formula; space group; method; result
CaTaVIr2; I-4m2; r2SCAN; "electron occupation of the 5d subshell per tantalum atom 4.1; occupied Ta 5d band center relative to the Fermi level -3.13 eV; electron occupation of the 3d subshell per vanadium atom 3.9; occupied V 3d band center relative to the Fermi level -2.25 eV; electron occupation of the 5d subshell per iridium atom 8.0; occupied Ir 5d band center relative to the Fermi level -3.75 eV"
Bi5La; Cmmm, no. 65; r2SCAN+rVV10; "electron occupation of the 5d subshell per lanthanum atom 2.2; electron occupation of the 4f subshell per lanthanum atom 0.2; occupied La 4f band center relative to the Fermi level -1.17 eV; electron occupation of the 6s subshell per bismuth atom 1.9; occupied Bi 6s band center relative to the Fermi level -10.91 eV; electron occupation of the 6p subshell per bismuth atom 3.1"
Li2Ta2Ir2GaAl; P-4m2; r2SCAN; "electron occupation of the 4p subshell per gallium atom 2.7; centroid of the occupied Ga 4p PDOS (E_VBM = 0) -3.10 eV; electron occupation of the 3p subshell per aluminum atom 2.6; centroid of the occupied Al 3p PDOS (E_VBM = 0) -3.00 eV"
In4Mg2Nb; I4/mmm, no. 139; r2SCAN; "electron occupation of the 4d subshell per niobium atom 4.8; occupied Nb 4d band center relative to the Fermi level -2.11 eV; electron occupation of the 5s subshell per indium atom 1.2; occupied In 5s band center relative to the Fermi level -6.20 eV; electron occupation of the 5p subshell per indium atom 2.4; occupied In 5p band center relative to the Fermi level -3.32 eV"
Cd2Fr2O3; C2/m, no. 12; r2SCAN; "electron occupation of the 4d subshell per cadmium atom 10; centroid of the occupied Cd 4d PDOS (E_VBM = 0) -6.89 eV; electron occupation of the 2p subshell per oxygen atom 5.3; centroid of the occupied O 2p PDOS (E_VBM = 0) -1.28 eV"
Cs5F12Np2; P-1, no. 2; r2SCAN+U; "electron occupation of the 2p subshell per fluorine atom 5.6; occupied F 2p band center relative to the Fermi level -5.19 eV"
Ag2Ga4Zn5; C2/m, no. 12; r2SCAN; "electron occupation of the 4d subshell per silver atom 9.8; occupied Ag 4d band center relative to the Fermi level -5.29 eV; electron occupation of the 3d subshell per zinc atom 10; occupied Zn 3d band center relative to the Fermi level -7.81 eV; electron occupation of the 4s subshell per gallium atom 1.4; occupied Ga 4s band center relative to the Fermi level -6.13 eV"
BaF6FeK; P312, no. 149; r2SCAN+U; "electron occupation of the 2p subshell per fluorine atom 5.8; centroid of the occupied F 2p PDOS (E_VBM = 0) -1.69 eV"
B2 PdZr; -; r2SCAN; "electron occupation of the 4d subshell per zirconium atom 2.9; occupied Zr 4d band center relative to the Fermi level -2.45 eV; electron occupation of the 4d subshell per palladium atom 9.2; occupied Pd 4d band center relative to the Fermi level -3.86 eV"
BiCu2Pd5; I4/mmm, no. 139; r2SCAN; "electron occupation of the 6p subshell per bismuth atom 3.0; occupied Bi 6p band center relative to the Fermi level -4.56 eV"
In4NiRhSc2; Amm2, no. 38; r2SCAN; "electron occupation of the 5s subshell per indium atom 1.1; occupied In 5s band center relative to the Fermi level -6.16 eV; electron occupation of the 5p subshell per indium atom 2.4; occupied In 5p band center relative to the Fermi level -3.08 eV"
C12H10Br3N2Sb; P-1; r2SCAN+rVV10; "electron occupation of the 2p subshell per nitrogen atom 3.5; centroid of the occupied N 2p PDOS (E_VBM = 0) -5.23 eV; electron occupation of the 1s subshell per hydrogen atom 0.7; centroid of the occupied H 1s PDOS (E_VBM = 0) -6.33 eV; electron occupation of the 2p subshell per carbon atom 2.7; centroid of the occupied C 2p PDOS (E_VBM = 0) -5.36 eV"
K3Pu2Se6Zr; C2/m, no. 12; r2SCAN+rVV10; "electron occupation of the 3p subshell per potassium atom 6.0; occupied K 3p band center relative to the Fermi level -15.11 eV; electron occupation of the 6d subshell per plutonium atom 2.0; electron occupation of the 5f subshell per plutonium atom 5.5; occupied Pu 5f band center relative to the Fermi level -0.99 eV; electron occupation of the 4d subshell per zirconium atom 2.6"
Fr2NaAmI6; Fm-3m; r2SCAN+rVV10; "electron occupation of the 6d subshell per americium atom 2.1; electron occupation of the 5f subshell per americium atom 6.4; centroid of the occupied Am 5f PDOS (E_VBM = 0) -0.88 eV; electron occupation of the 5p subshell per iodine atom 5.4; centroid of the occupied I 5p PDOS (E_VBM = 0) -1.54 eV"
CuAu2Zn3; Cmmm; r2SCAN; "electron occupation of the 3d subshell per copper atom 9.8; occupied Cu 3d band center relative to the Fermi level -3.16 eV; electron occupation of the 5d subshell per gold atom 9.8; occupied Au 5d band center relative to the Fermi level -5.32 eV; electron occupation of the 3d subshell per zinc atom 10; occupied Zn 3d band center relative to the Fermi level -7.90 eV"
Co6Ge6Zr; P6/mmm, no. 191; r2SCAN; "electron occupation of the 4p subshell per germanium atom 2.9; occupied Ge 4p band center relative to the Fermi level -4.31 eV"
Br10RuY6; P-1, no. 2; r2SCAN+rVV10; "electron occupation of the 4d subshell per yttrium atom 1.8; centroid of the occupied Y 4d PDOS (E_VBM = 0) -3.21 eV; electron occupation of the 4d subshell per ruthenium atom 7.4; centroid of the occupied Ru 4d PDOS (E_VBM = 0) -2.33 eV; electron occupation of the 4p subshell per bromine atom 5.4; centroid of the occupied Br 4p PDOS (E_VBM = 0) -5.12 eV"
MgIn2O4 (magnesium indium oxide); Imma, no. 74; r2SCAN; "electron occupation of the 5s subshell per indium atom 0.6; centroid of the occupied In 5s PDOS (E_VBM = 0) -4.45 eV; electron occupation of the 5p subshell per indium atom 0.7; centroid of the occupied In 5p PDOS (E_VBM = 0) -2.72 eV; electron occupation of the 2p subshell per oxygen atom 5.1; centroid of the occupied O 2p PDOS (E_VBM = 0) -1.79 eV"
Ni12Ti3Zn; P4/mmm, no. 123; r2SCAN; "electron occupation of the 3d subshell per titanium atom 3.0; occupied Ti 3d band center relative to the Fermi level -2.79 eV; electron occupation of the 3d subshell per nickel atom 8.9; occupied Ni 3d band center relative to the Fermi level -2.09 eV; electron occupation of the 3d subshell per zinc atom 10; occupied Zn 3d band center relative to the Fermi level -7.23 eV"
CuGe8La4; Pmm2, no. 25; r2SCAN; "electron occupation of the 5d subshell per lanthanum atom 2.2; occupied La 5d band center relative to the Fermi level -2.26 eV; electron occupation of the 4f subshell per lanthanum atom 0.2; occupied La 4f band center relative to the Fermi level -1.53 eV; electron occupation of the 3d subshell per copper atom 9.6; occupied Cu 3d band center relative to the Fermi level -3.66 eV"
Bi4Cl2I2O16Te2; Cc, no. 9; r2SCAN; "electron occupation of the 2p subshell per oxygen atom 5.0; centroid of the occupied O 2p PDOS (E_VBM = 0) -2.49 eV"
Ba2BiGe3Pt4; P-4m2, no. 115; r2SCAN; "electron occupation of the 5p subshell per barium atom 6.0; occupied Ba 5p band center relative to the Fermi level -13.38 eV; electron occupation of the 5d subshell per platinum atom 9.1; occupied Pt 5d band center relative to the Fermi level -3.37 eV; electron occupation of the 4s subshell per germanium atom 1.6; occupied Ge 4s band center relative to the Fermi level -8.72 eV"
Hf3GaC; Cmcm; r2SCAN; "electron occupation of the 5d subshell per hafnium atom 2.9; occupied Hf 5d band center relative to the Fermi level -2.33 eV; electron occupation of the 4s subshell per gallium atom 1.1; occupied Ga 4s band center relative to the Fermi level -6.74 eV; electron occupation of the 4p subshell per gallium atom 2.5; occupied Ga 4p band center relative to the Fermi level -2.31 eV"
Ni2Rh3; C2/m; r2SCAN; "electron occupation of the 3d subshell per nickel atom 8.7; occupied Ni 3d band center relative to the Fermi level -2.19 eV; electron occupation of the 4d subshell per rhodium atom 8.2; occupied Rh 4d band center relative to the Fermi level -3.08 eV"
FeAlSi; I4mm; r2SCAN; "electron occupation of the 3d subshell per iron atom 7.1; occupied Fe 3d band center relative to the Fermi level -2.60 eV; electron occupation of the 3p subshell per aluminum atom 2.2; occupied Al 3p band center relative to the Fermi level -5.64 eV; electron occupation of the 3p subshell per silicon atom 2.9; occupied Si 3p band center relative to the Fermi level -5.30 eV"
Rb3NiO3; C2/m; r2SCAN+U; "electron occupation of the 4p subshell per rubidium atom 5.9; centroid of the occupied Rb 4p PDOS (E_VBM = 0) -10.76 eV; electron occupation of the 3d subshell per nickel atom 8.0; centroid of the occupied Ni 3d PDOS (E_VBM = 0) -3.93 eV; electron occupation of the 2p subshell per oxygen atom 5.2; centroid of the occupied O 2p PDOS (E_VBM = 0) -1.72 eV"
C5H6BiCl4N; Cc, no. 9; r2SCAN+rVV10; "electron occupation of the 6p subshell per bismuth atom 1.5; centroid of the occupied Bi 6p PDOS (E_VBM = 0) -3.08 eV; electron occupation of the 2p subshell per carbon atom 2.8; centroid of the occupied C 2p PDOS (E_VBM = 0) -5.01 eV; electron occupation of the 3p subshell per chlorine atom 5.5; centroid of the occupied Cl 3p PDOS (E_VBM = 0) -1.56 eV"
Al3Ce2Ge4; Cmce, no. 64; r2SCAN; "electron occupation of the 4s subshell per germanium atom 1.3; occupied Ge 4s band center relative to the Fermi level -8.76 eV; electron occupation of the 4p subshell per germanium atom 2.8; occupied Ge 4p band center relative to the Fermi level -3.23 eV"
AuNiY3; C2/m, no. 12; r2SCAN; "electron occupation of the 4d subshell per yttrium atom 2.1; occupied Y 4d band center relative to the Fermi level -1.71 eV; electron occupation of the 3d subshell per nickel atom 8.9; occupied Ni 3d band center relative to the Fermi level -2.09 eV; electron occupation of the 5d subshell per gold atom 9.6; occupied Au 5d band center relative to the Fermi level -5.04 eV"
ordered EuI0.5Br1.5; P63mc, no. 186; r2SCAN+rVV10; "electron occupation of the 5d subshell per europium atom 1.2; electron occupation of the 4f subshell per europium atom 7.0; centroid of the occupied Eu 4f PDOS (E_VBM = 0) -0.13 eV; electron occupation of the 5p subshell per iodine atom 5.3; centroid of the occupied I 5p PDOS (E_VBM = 0) -3.71 eV; electron occupation of the 4p subshell per bromine atom 5.4"
C10H6ClNO; P21/c, no. 14; r2SCAN+rVV10; "electron occupation of the 2p subshell per carbon atom 2.7; centroid of the occupied C 2p PDOS (E_VBM = 0) -4.85 eV; electron occupation of the 1s subshell per hydrogen atom 0.7; centroid of the occupied H 1s PDOS (E_VBM = 0) -5.67 eV; electron occupation of the 2p subshell per oxygen atom 4.6; centroid of the occupied O 2p PDOS (E_VBM = 0) -3.53 eV"
GaRh4Si3Y2; P-4m2, no. 115; r2SCAN; "electron occupation of the 4d subshell per yttrium atom 2.0; occupied Y 4d band center relative to the Fermi level -2.80 eV; electron occupation of the 4d subshell per rhodium atom 8.4; occupied Rh 4d band center relative to the Fermi level -3.19 eV; electron occupation of the 4s subshell per gallium atom 1.1; occupied Ga 4s band center relative to the Fermi level -7.27 eV"